DFT results

Within r²SCAN, a neutral Ba-site vacancy (next to 8 Au and 4 Si) in Ba2Au3Si (space group No. 25) (24-atom cell, from the pure elements) is found to have a formation enthalpy of 3.41 eV.
A neutral N-site vacancy (site 4 of 4) in TiW4CN4 (space group No. 38) (50-atom cell, from the pure elements) was studied in BEEF-vdW (remark: doubtful: it includes the strain energy of another functional's geometry), where its formation enthalpy equals 3.30 eV.
Within PBEsol, a neutral Al antisite on the Ga site in GaAl7P8 (space group No. 156) (64-atom cell, from the pure elements) is found to have a formation enthalpy of -0.36 eV.
Within HSE06, a neutral C vacancy in Ti2GaC (space group R-3m) (28-atom cell, from the pure elements) (remark: doubtful: it includes the strain energy of another functional's geometry) is found to have a formation enthalpy of 3.58 eV.
A neutral Ag antisite on the In site (8-fold site) in AgIn3 (space group No. 221) (24-atom cell, In-rich) was studied in r²SCAN (remark: doubtful), where its formation enthalpy equals -0.05 eV.
Within PBEsol, a neutral As interstitial in Al2PAs (space group No. 156) (64-atom cell, from the pure elements) is found to have a formation enthalpy of 2.99 eV.
A neutral P-site vacancy (site 4 of 5) in In5GaP5Sb (space group No. 25) (24-atom cell, from the pure elements) was studied in HSE06 (remark: doubtful: it includes the strain energy of another functional's geometry), where its formation enthalpy equals 3.00 eV.
A neutral Cl interstitial in K3YCl6 (space group R-3) (30-atom cell, from the pure elements) was studied in r²SCAN (remark: doubtful: the cell, or its vacuum, may be too small for this result), where its formation enthalpy equals 0.62 eV.
Within PBEsol, a neutral C interstitial in Mg2YSnN (space group P4/mmm) (30-atom cell, from the pure elements) is found to have a formation enthalpy of 2.50 eV.
A neutral He interstitial in SrCuGe (space group P-6m2) (24-atom cell, from the pure elements) was studied in PBEsol, where its formation enthalpy equals 0.88 eV.
A neutral Ti-site vacancy (16-fold site) in Ti4V9 (space group No. 166) (52-atom cell, Ti-rich) was studied in MACE-MPA-0 (machine-learned potential), where its formation enthalpy equals 3.64 eV.
A neutral Sb antisite on the Sc site (3-fold site) in Sc3C2Sb (space group No. 194) (36-atom cell, from the pure elements) was studied in PBEsol, where its formation enthalpy equals 2.18 eV.
Within HSE06, a neutral Te-site vacancy (site 2 of 2) in Zn2STe (space group No. 160) (32-atom cell, from the pure elements) (remark: doubtful: it includes the strain energy of another functional's geometry) is found to have a formation enthalpy of 2.85 eV.
A neutral Cr antisite on the Mo site in MoCrC (space group No. 156) (27-atom cell, from the pure elements) was studied in PBEsol, where its formation enthalpy equals 0.12 eV.
Within r²SCAN, a neutral In-site vacancy (site 1 of 4) in In4Al3P4As3 (space group No. 1) (28-atom cell, from the pure elements) is found to have a formation enthalpy of 4.32 eV.
A neutral Ta-on-W antisite in Ta2NbWC3 (space group R3m) (28-atom cell, from the pure elements) was studied in vdW-DF-C09 (remark: doubtful: it includes the strain energy of another functional's geometry), where its formation enthalpy equals -1.04 eV.
Within r²SCAN, a neutral Ge-site vacancy (site 3 of 7) in SiGe (space group No. 1) (28-atom cell, Si-rich) is found to have a formation enthalpy of 3.73 eV.
A neutral Zn vacancy in SrZn2Al6 (space group P4/mmm) (36-atom cell, from the pure elements) was studied in SevenNet-0 (machine-learned potential), where its formation enthalpy equals 0.65 eV.
Within PBEsol+D3(BJ), a neutral Se antisite on the S site in Ba2Cu2SSe2 (space group No. 12) (28-atom cell, from the pure elements) (remark: doubtful: it includes the strain energy of another functional's geometry) is found to have a formation enthalpy of 0.65 eV.
Within r²SCAN+rVV10, neutral H in an interstitial position in Li2PtF6 (space group No. 136) (36-atom cell, from the pure elements) (remark: doubtful: it includes the strain energy of another functional's geometry) is found to have a formation enthalpy of 0.64 eV.
A neutral Mo antisite on the Nb site (site 2 of 3) in Nb2MoN3 (space group No. 187) (48-atom cell, from the pure elements) was studied in r²SCAN+SOC, where its formation enthalpy equals 2.03 eV.
A neutral Ga interstitial in LiGaAs2O7 (space group No. 5) (33-atom cell, from the pure elements) was studied in LDA (remark: doubtful: it includes the strain energy of another functional's geometry), where its formation enthalpy equals 0.89 eV.
Within PBEsol, a neutral Ac-on-Cs antisite in CsAcS2 (space group R3m) (28-atom cell, from the pure elements) is found to have a formation enthalpy of 1.33 eV.
A neutral La-on-Ag antisite (4-fold site) in La2Ag3Zn4In (space group P-4m2) (30-atom cell, from the pure elements) was studied in r²SCAN+SOC, where its formation enthalpy equals 0.77 eV.